{"formula": "ZnInGaO4", "sg": "R3m", "case": "As on O's site, ordered model, (1 Ga + 3 Zn)-coordinated O site, charge -1, no free-carrier scattering, 1e20 defects/cm³", "xc": "HSE06 (partly with r2SCAN force constants) + T-matrix and Boltzmann transport", "remark": "the same calculation in r2SCAN missed its lab check on dopants that give free carriers; the defect's scattering is probably a little low; the change in the bonds probably reaches beyond the atoms calculated; the real, disordered material conducts heat much less well", "average defect scattering rate of 0.5 THz phonons from the force-constant difference alone [ns⁻¹]": 0.031, "average defect scattering rate of 1 THz phonons from the force-constant difference alone [ns⁻¹]": 0.62, "average defect scattering rate of 1.5 THz phonons from the force-constant difference alone [ns⁻¹]": 5.2, "average defect scattering rate of 2 THz phonons from the force-constant difference alone [ns⁻¹]": 37, "average defect scattering rate of 3 THz phonons from the force-constant difference alone [ns⁻¹]": 74, "average defect scattering rate of 4 THz phonons from the force-constant difference alone [ns⁻¹]": 81}
{"formula": "β-Ga2O3", "sg": "C2/m", "case": "S on O's site, threefold (two octahedral Ga neighbors) O site, charge +2, S relaxed off the site, no free-carrier scattering, 1e20 defects/cm³", "xc": "PBEsol (partly with r2SCAN force constants) + T-matrix and Boltzmann transport", "remark": "the same calculation in r2SCAN missed its lab check on dopants that give free carriers; the defect's scattering is probably a little low; the longest shear waves are probably too slow", "average defect scattering rate of 1 THz phonons from the force-constant difference alone [ns⁻¹]": 0.95}
{"formula": "alpha-alumina", "case": "interstitial Fe, charge state +1, 3 unpaired electrons, free-carrier scattering neglected, defect concentration 1 × 10²⁰ cm⁻³", "xc": "HSE06 (partly with r2SCAN force constants) + T-matrix and Boltzmann transport", "remark": "the same calculation in r2SCAN missed its lab check on dopants that give free carriers; the defect's scattering is probably a little low; leaves out scattering by the defect's spin or reorientation", "average defect scattering rate of 2 THz phonons from the force-constant difference alone [ns⁻¹]": 2.4, "average defect scattering rate of 3 THz phonons from the force-constant difference alone [ns⁻¹]": 15, "average defect scattering rate of 4 THz phonons from the force-constant difference alone [ns⁻¹]": 60, "average defect scattering rate of 6 THz phonons from the force-constant difference alone [ns⁻¹]": 160, "average defect scattering rate of 8 THz phonons from the force-constant difference alone [ns⁻¹]": 170, "average defect scattering rate of 12 THz phonons from the force-constant difference alone [ns⁻¹]": 160}
{"formula": "m-hafnium oxide", "case": "As on the O site, 1×10²⁰ cm⁻³ defects of net charge +5, arsenic displaced on relaxation to a quasi-interstitial position by the empty threefold oxygen site, scattering by free electrons and holes omitted", "xc": "r2SCAN + T-matrix and Boltzmann transport", "remark": "this method missed its lab check on dopants that give free carriers; the defect's scattering is probably a little low; the host's anharmonic force constants fit less well than usual", "average defect scattering rate of 1.5 THz phonons from the force-constant difference alone [ns⁻¹]": 19, "average defect scattering rate of 2 THz phonons from the force-constant difference alone [ns⁻¹]": 120, "average defect scattering rate of 3 THz phonons from the force-constant difference alone [ns⁻¹]": 140, "average defect scattering rate of 4 THz phonons from the force-constant difference alone [ns⁻¹]": 160, "average defect scattering rate of 6 THz phonons from the force-constant difference alone [ns⁻¹]": 190, "average defect scattering rate of 8 THz phonons from the force-constant difference alone [ns⁻¹]": 190}
{"formula": "zinc-blende aluminum phosphide", "sg": "#216", "case": "B on the P site, defect conc. 1E20/cm³, zero charge, 2 unpaired e⁻", "xc": "PBEsol (partly with r2SCAN force constants) + T-matrix and Boltzmann transport", "remark": "the same calculation in r2SCAN missed its lab check; leaves out scattering by the defect's spin or reorientation; rough, as its electronic state depends on the k-points", "average defect scattering rate of 1 THz phonons from the force-constant difference alone [ns⁻¹]": 1.3, "average defect scattering rate of 1.5 THz phonons from the force-constant difference alone [ns⁻¹]": 13, "average defect scattering rate of 2 THz phonons from the force-constant difference alone [ns⁻¹]": 100, "average defect scattering rate of 3 THz phonons from the force-constant difference alone [ns⁻¹]": 99, "average defect scattering rate of 4 THz phonons from the force-constant difference alone [ns⁻¹]": 78, "average defect scattering rate of 6 THz phonons from the force-constant difference alone [ns⁻¹]": 70}
{"formula": "zinc-blende indium phosphide", "sg": "#216", "case": "Cl on the P site, uncharged, Cl shifted off its lattice site, akin to an interstitial next to a vacancy, 1E20 defects per cm³", "xc": "r2SCAN + T-matrix and Boltzmann transport", "remark": "this method missed its lab check; rough, as an atom is too loosely held to be harmonic", "average defect scattering rate of 0.5 THz phonons from the force-constant difference alone [ns⁻¹]": 0.81, "average defect scattering rate of 1 THz phonons from the force-constant difference alone [ns⁻¹]": 51, "average defect scattering rate of 1.5 THz phonons from the force-constant difference alone [ns⁻¹]": 130, "average defect scattering rate of 2 THz phonons from the force-constant difference alone [ns⁻¹]": 72, "average defect scattering rate of 3 THz phonons from the force-constant difference alone [ns⁻¹]": 66}
{"formula": "4H-silicon carbide", "case": "Cd on the C site, 4H crystal, h site of the C sublattice, uncharged defects, spin 2S = 2, n_def = 1×10²⁰ cm⁻³", "xc": "r2SCAN + T-matrix and Boltzmann transport", "remark": "this method missed its lab check; leaves out scattering by the defect's spin or reorientation", "average defect scattering rate of 2 THz phonons from the force-constant difference alone [ns⁻¹]": 0.73, "average defect scattering rate of 3 THz phonons from the force-constant difference alone [ns⁻¹]": 4.4, "average defect scattering rate of 4 THz phonons from the force-constant difference alone [ns⁻¹]": 22, "average defect scattering rate of 6 THz phonons from the force-constant difference alone [ns⁻¹]": 290, "average defect scattering rate of 8 THz phonons from the force-constant difference alone [ns⁻¹]": 200, "average defect scattering rate of 12 THz phonons from the force-constant difference alone [ns⁻¹]": 150}